Calculations on YHfN2 in R-3m with r²SCAN yield a total magnetic moment per atom of 0.00 μ_B/atom.